DFT results

OFR2 gives Mo3Ni2 [C2/m] a density of states within about 0.2 eV of the Fermi level of 0.527 states/eV per atom.